Computed values

Formula & Symmetry & experiment & Method & Remark & Result \\
\hline
Sc8P2TeSeS4 & C2/m, monoclinic & - & PET-MAD-S 1.6 (machine-learned potential) & - & Hill shear modulus 52.59 GPa; E$_{Hill}$ 131.7 GPa; highest Gamma-point phonon wavenumber of the calculated cell 346.5 1/cm; enthalpy of mixing ΔH$_{mix}$ from the Imma end members Sc$_{4}$PSeS$_{2}$ and Sc$_{4}$PTeS$_{2}$ -8.645 meV/atom; Hill-averaged Poisson ratio 0.252; polycrystalline longitudinal sound velocity 6.254 km s⁻¹ \\
La$_{4}$AlSbSeS & P$\bar{1}$, triclinic & - & MACE-MPA-0 (machine-learned potential) & - & Hill shear modulus 24.95 GPa; E$_{Hill}$ 65.11 GPa; enthalpy of mixing ΔH$_{mix}$ from the P2/m end members La$_{4}$AlSbSe$_{2}$ and La$_{4}$AlSbS$_{2}$ 5.056 meV/atom; Hill-averaged Poisson ratio 0.305; polycrystalline longitudinal sound velocity 3.999 km s⁻¹; v$_{t}$ (polycrystal) 2.119 km s⁻¹ \\
LaAu2ZnGa & I-4m2 & - & PET-OMat-S (machine-learned potential) & doubtful: it relaxed to a cell whose proportions differ from the given one's by over 8% & Hill shear modulus 14.98 GPa; E$_{Hill}$ 42.39 GPa; elastic constant C$_{11}$ 94.30 GPa; elastic constant C$_{12}$ 78.33 GPa; elastic constant C$_{13}$ 75.81 GPa; elastic constant C$_{33}$ 100.0 GPa \\
NaCl-type tin monoselenide & - & SnSe (Pnma): shear modulus 9.7 GPa (ultrasonic pulse echo); SnSe (α, Pnma): Young's modulus 39 GPa, Poisson's ratio 0.22 & r²SCAN & - & Hill shear modulus 31.94 GPa; E$_{Hill}$ 79.75 GPa; elastic constant C$_{11}$ 135.1 GPa; elastic constant C$_{12}$ 11.67 GPa; elastic constant C$_{44}$ 19.88 GPa; Hill-averaged Poisson ratio 0.248 \\
Sc2AlN3 & C2/m & - & HSE06 & - & Hill shear modulus 162.2 GPa; E$_{Hill}$ 393.9 GPa; Hill-averaged Poisson ratio 0.214; polycrystalline longitudinal sound velocity 10.22 km s⁻¹; v$_{t}$ (polycrystal) 6.165 km s⁻¹; Debye temperature (elastic) 932.6 K \\
Fe$_{2}$Pt$_{2}$Ni$_{3}$ & I4/mmm, tetragonal & - & PET-OMat-S (machine-learned potential) & - & Hill shear modulus 59.79 GPa; E$_{Hill}$ 161.3 GPa; elastic constant C$_{11}$ 307.4 GPa; elastic constant C$_{12}$ 90.09 GPa; elastic constant C$_{13}$ 148.5 GPa; elastic constant C$_{33}$ 216.3 GPa \\
magnesium scandium selenide & P$\bar{4}$2m, tetragonal & - & r²SCAN & - & Hill shear modulus 10.98 GPa; E$_{Hill}$ 29.30 GPa; elastic constant C$_{11}$ 38.60 GPa; elastic constant C$_{12}$ 26.60 GPa; elastic constant C$_{13}$ 24.61 GPa; elastic constant C$_{33}$ 36.34 GPa \\
Hf$_{2}$ZrCoCu$_{2}$Al$_{3}$ & Amm2, orthorhombic & - & PET-OMat-S (machine-learned potential) & - & Hill shear modulus 59.98 GPa; E$_{Hill}$ 155.3 GPa; Hill-averaged Poisson ratio 0.295; polycrystalline longitudinal sound velocity 5.018 km s⁻¹; v$_{t}$ (polycrystal) 2.707 km s⁻¹; Debye temperature (elastic) 356.1 K \\
beryllium selenide & P$\bar{3}$m1, trigonal & - & HSE06+D3 & - & Hill shear modulus 18.78 GPa; E$_{Hill}$ 47.11 GPa; elastic constant C$_{11}$ 146.8 GPa; elastic constant C$_{12}$ 38.61 GPa; elastic constant C$_{13}$ 1.39 GPa; elastic constant C$_{33}$ 23.99 GPa \\
Ti$_{3}$Ta$_{2}$C$_{4}$ & C2/m, monoclinic & - & SevenNet-l3i5 (machine-learned potential) & - & Hill shear modulus 122.9 GPa; E$_{Hill}$ 309.7 GPa; Hill-averaged Poisson ratio 0.261; polycrystalline longitudinal sound velocity 6.575 km s⁻¹; v$_{t}$ (polycrystal) 3.742 km s⁻¹; Debye temperature (elastic) 546.4 K \\
Sc4Ti4SiGe3 & I4mm & - & PET-OMAD-S (machine-learned potential) & - & Hill shear modulus 54.23 GPa; E$_{Hill}$ 135.8 GPa; highest Gamma-point phonon wavenumber of the calculated cell 316.0 1/cm; enthalpy of mixing ΔH$_{mix}$ from the P4/nmm end members ScTiSi and ScTiGe 0.594 meV/atom; Hill-averaged Poisson ratio 0.252; polycrystalline longitudinal sound velocity 5.852 km s⁻¹ \\
Fe$_{6}$Co$_{2}$PdPtNi$_{6}$ & Fmm2, orthorhombic & - & PET-OMat-S (machine-learned potential) & - & Hill shear modulus 75.91 GPa; E$_{Hill}$ 186.8 GPa; highest Gamma-point phonon wavenumber of the calculated cell 275.1 1/cm; enthalpy of mixing ΔH$_{mix}$ from the Pmm2 end members Fe$_{3}$CoPtNi$_{3}$ and Fe$_{3}$CoPdNi$_{3}$ -1.446 meV/atom; Hill-averaged Poisson ratio 0.230; polycrystalline longitudinal sound velocity 4.718 km s⁻¹ \\
CoPt$_{3}$Cu$_{5}$ & Fmm2, orthorhombic & - & EAM (force field) & - & Hill shear modulus 49.46 GPa; E$_{Hill}$ 135.3 GPa; highest Gamma-point phonon wavenumber of the calculated cell 246.0 1/cm; enthalpy of mixing ΔH$_{mix}$ from the I4/mmm end members Co$_{4}$Cu$_{5}$ and Pt$_{4}$Cu$_{5}$ -17.54 meV/atom; Hill-averaged Poisson ratio 0.367; polycrystalline longitudinal sound velocity 4.018 km s⁻¹ \\
Au$_{2}$ZnAt$_{4}$ & I$\bar{4}$2m, tetragonal & - & PBEsol & - & Hill shear modulus 6.80 GPa; E$_{Hill}$ 18.13 GPa; elastic constant C$_{11}$ 24.12 GPa; elastic constant C$_{12}$ 13.66 GPa; elastic constant C$_{13}$ 16.17 GPa; elastic constant C$_{33}$ 22.61 GPa \\
ordered Mg$_{0.5}$Zn$_{0.5}$Se & Pmn2$_{1}$, orthorhombic & - & SevenNet-0 (machine-learned potential) & - & Hill shear modulus 20.14 GPa; E$_{Hill}$ 53.45 GPa; Hill-averaged Poisson ratio 0.327; polycrystalline longitudinal sound velocity 4.391 km s⁻¹; v$_{t}$ (polycrystal) 2.226 km s⁻¹; Debye temperature (elastic) 253.1 K \\
Cu$_{3}$ScIn$_{2}$O$_{6}$ & C2/m, monoclinic & - & HSE06 & - & Hill shear modulus 42.15 GPa; E$_{Hill}$ 114.9 GPa; enthalpy of mixing ΔH$_{mix}$ from the R$\bar{3}$m end members CuInO$_{2}$ and CuScO$_{2}$ 18.15 meV/atom; Hill-averaged Poisson ratio 0.363; polycrystalline longitudinal sound velocity 5.828 km s⁻¹; v$_{t}$ (polycrystal) 2.701 km s⁻¹ \\
ZrAgAl & Cmcm, orthorhombic & - & PET-OMAD-S (machine-learned potential) & - & Hill shear modulus 50.59 GPa; E$_{Hill}$ 131.2 GPa; Hill-averaged Poisson ratio 0.297; polycrystalline longitudinal sound velocity 5.021 km s⁻¹; v$_{t}$ (polycrystal) 2.700 km s⁻¹; Debye temperature (elastic) 342.3 K \\
Sc5CoNi4 & P4/mmm & - & MACE-MPA-0 (machine-learned potential) & - & Hill shear modulus 47.41 GPa; E$_{Hill}$ 124.6 GPa; elastic constant C$_{11}$ 189.6 GPa; elastic constant C$_{12}$ 71.02 GPa; elastic constant C$_{13}$ 73.20 GPa; elastic constant C$_{33}$ 188.6 GPa \\
LaCe$_{3}$Co$_{2}$Ni$_{2}$N$_{2}$ & Fmmm, orthorhombic & - & SevenNet-l3i5 (machine-learned potential) & - & Hill shear modulus 30.14 GPa; E$_{Hill}$ 82.67 GPa; highest Gamma-point phonon wavenumber of the calculated cell 609.6 1/cm; enthalpy of mixing ΔH$_{mix}$ from the P4/mmm end members La$_{2}$CoNiN and Ce$_{2}$CoNiN 8.542 meV/atom; Hill-averaged Poisson ratio 0.372; polycrystalline longitudinal sound velocity 4.384 km s⁻¹ \\
Ta$_{2}$NiPd$_{3}$Au$_{2}$ & C222, orthorhombic & - & EAM (force field) & doubtful: it relaxed to a cell whose proportions differ from the given one's by over 8% & Hill shear modulus 17.83 GPa; E$_{Hill}$ 51.46 GPa; highest Gamma-point phonon wavenumber of the calculated cell 192.8 1/cm; enthalpy of mixing ΔH$_{mix}$ from the I4/mmm end members TaPd$_{2}$Au and TaNi$_{2}$Au -7.815 meV/atom; Hill-averaged Poisson ratio 0.443; polycrystalline longitudinal sound velocity 3.452 km s⁻¹ \\
Sn$_{2}$Si$_{3}$C$_{2}$Ge$_{3}$ & I$\bar{4}$m2, tetragonal & - & MACE-MPA-0 (machine-learned potential) & doubtful: it relaxed to a cell whose proportions differ from the given one's by over 8% & Hill shear modulus 33.59 GPa; E$_{Hill}$ 89.86 GPa; elastic constant C$_{11}$ 139.2 GPa; elastic constant C$_{12}$ 53.19 GPa; elastic constant C$_{13}$ 77.45 GPa; elastic constant C$_{33}$ 137.9 GPa \\
W2MoN3 & P-6m2 & - & PET-MAD-S 1.6 (machine-learned potential) & - & Hill shear modulus 120.8 GPa; E$_{Hill}$ 322.1 GPa; elastic constant C$_{11}$ 505.8 GPa; elastic constant C$_{12}$ 198.2 GPa; elastic constant C$_{13}$ 223.5 GPa; elastic constant C$_{33}$ 592.7 GPa \\
AgHg2GaS2Se2 & Cm & - & r²SCAN & - & Hill shear modulus 14.50 GPa; E$_{Hill}$ 39.38 GPa; Hill-averaged Poisson ratio 0.358; polycrystalline longitudinal sound velocity 3.169 km s⁻¹; v$_{t}$ (polycrystal) 1.490 km s⁻¹; Debye temperature (elastic) 169.8 K \\
InVSe$_{2}$ & P$\bar{6}$m2, hexagonal & - & PET-OMAD-S (machine-learned potential) & - & Hill shear modulus 14.33 GPa; E$_{Hill}$ 39.58 GPa; elastic constant C$_{11}$ 104.8 GPa; elastic constant C$_{12}$ 43.56 GPa; elastic constant C$_{13}$ 22.20 GPa; elastic constant C$_{33}$ 112.7 GPa \\
TaNb2WMo4 & P2/m & - & PET-OMat-S (machine-learned potential) & - & Hill shear modulus 78.33 GPa; E$_{Hill}$ 211.0 GPa; highest Gamma-point phonon wavenumber of the calculated cell 251.7 1/cm; enthalpy of mixing ΔH$_{mix}$ from the P2/m end members TaNb$_{3}$Mo$_{4}$ and TaW$_{3}$Mo$_{4}$ -7.381 meV/atom; Hill-averaged Poisson ratio 0.347; polycrystalline longitudinal sound velocity 5.355 km s⁻¹ \\
NaLi$_{2}$Lu$_{3}$Rh$_{3}$Sb$_{3}$ & Imm2, orthorhombic & - & SevenNet-0 (machine-learned potential) & - & Hill shear modulus 18.14 GPa; E$_{Hill}$ 51.37 GPa; highest Gamma-point phonon wavenumber of the calculated cell 345.3 1/cm; enthalpy of mixing ΔH$_{mix}$ from the F$\bar{4}$3m end members LiLuRhSb and NaLuRhSb -0.223 meV/atom; Hill-averaged Poisson ratio 0.416; polycrystalline longitudinal sound velocity 3.680 km s⁻¹ \\
L12 AgCu$_{3}$ & - & - & EAM (force field) & - & Hill shear modulus 48.95 GPa; E$_{Hill}$ 132.1 GPa; elastic constant C$_{11}$ 180.0 GPa; elastic constant C$_{12}$ 128.5 GPa; elastic constant C$_{44}$ 75.16 GPa; Hill-averaged Poisson ratio 0.349 \\
PdCu$_{3}$Ag$_{5}$ & Imm2, orthorhombic & - & EAM (force field) & - & Hill shear modulus 36.81 GPa; E$_{Hill}$ 100.2 GPa; highest Gamma-point phonon wavenumber of the calculated cell 185.4 1/cm; enthalpy of mixing ΔH$_{mix}$ from the I4/mmm end members PdCu$_{8}$ and PdAg$_{8}$ 38.40 meV/atom; Hill-averaged Poisson ratio 0.361; polycrystalline longitudinal sound velocity 4.097 km s⁻¹ \\
NaRaIrH$_{6}$ & F$\bar{4}$3m, cubic & - & PBEsol & - & Hill shear modulus 10.26 GPa; E$_{Hill}$ 28.03 GPa; elastic constant C$_{11}$ 59.03 GPa; elastic constant C$_{12}$ 22.60 GPa; elastic constant C$_{44}$ 6.85 GPa \\
Sr6ZnBi2 & P-62m & - & MACE-MPA-0 (machine-learned potential) & - & Hill shear modulus 14.66 GPa; E$_{Hill}$ 35.83 GPa; elastic constant C$_{11}$ 41.20 GPa; elastic constant C$_{12}$ 12.31 GPa; elastic constant C$_{13}$ 13.10 GPa; elastic constant C$_{33}$ 34.50 GPa \\
IrAl$_{2}$ & P$\bar{6}$2m, hexagonal & - & PET-OMAD-S (machine-learned potential) & - & Hill shear modulus 77.02 GPa; E$_{Hill}$ 201.3 GPa; elastic constant C$_{11}$ 297.4 GPa; elastic constant C$_{12}$ 164.5 GPa; elastic constant C$_{13}$ 89.36 GPa; elastic constant C$_{33}$ 294.0 GPa \\
Cu$_{4}$CdHgSn$_{2}$Te$_{8}$ & Amm2, orthorhombic & - & PET-MAD-S 1.6+D3(BJ) (machine-learned potential) & - & Hill shear modulus 15.50 GPa; E$_{Hill}$ 42.08 GPa; highest Gamma-point phonon wavenumber of the calculated cell 189.8 1/cm; enthalpy of mixing ΔH$_{mix}$ from the I$\bar{4}$2m end members Cu$_{2}$CdSnTe$_{4}$ and Cu$_{2}$HgSnTe$_{4}$ -0.134 meV/atom; Hill-averaged Poisson ratio 0.357; polycrystalline longitudinal sound velocity 3.314 km s⁻¹ \\